Simulation summary

compound; space group; case; method; result
cubic NbC (niobium carbide); No. 216; (110) surface plane, 5.1 Å film; DFT-PBE; "nearest-neighbor distance averaged over all atoms 2.034 Å; z_max − z_min of the slab's atomic positions 3.543 Å; shortest nearest-neighbor distance 2.015 Å"
hexagonal FePd (iron palladium); No. 187; (11-20) surface plane, 4.1 Å film; DFT-PBE; "nearest-neighbor distance averaged over all atoms 2.513 Å; z_max − z_min of the slab's atomic positions 2.815 Å; shortest nearest-neighbor distance 2.347 Å"
orthorhombic Ti2CN; No. 59; (100) surface plane, 6.0 Å film; DFT-PBEsol; "nearest-neighbor distance averaged over all atoms 1.987 Å; z_max − z_min of the slab's atomic positions 4.547 Å; shortest nearest-neighbor distance 1.950 Å"
1T-SnSSe; -; isolated sheet, 3 layers; PBE+D3(BJ); "nearest-neighbor distance averaged over all atoms 2.642 Å; thickness t measured between outermost atomic centres 14.96 Å; mean interlayer spacing ⟨d⟩ 5.939 Å"
hexagonal CaGe2 (calcium digermanide); No. 186; (11-20) surface plane, 8.0 Å film; DFT-PBEsol; "nearest-neighbor distance averaged over all atoms 2.639 Å; z_max − z_min of the slab's atomic positions 6.642 Å; shortest nearest-neighbor distance 2.412 Å"
β-bismuth arsenate; -; (001) surface plane, 11.6 Å film; DFT-PBEsol; "nearest-neighbor distance averaged over all atoms 1.834 Å; z_max − z_min of the slab's atomic positions 10.49 Å; shortest nearest-neighbor distance 1.697 Å"
hexagonal WCu5; No. 182; (10-10) surface plane, 3.9 Å film; DFT-PBEsol; "nearest-neighbor distance averaged over all atoms 2.434 Å; z_max − z_min of the slab's atomic positions 4.595 Å; shortest nearest-neighbor distance 2.381 Å"
rhombohedral CaAsTe3; No. 148; isolated sheet, 2 layers; PBE+D3(BJ); "nearest-neighbor distance averaged over all atoms 2.691 Å; thickness t measured between outermost atomic centres 11.13 Å; mean interlayer spacing ⟨d⟩ 7.231 Å"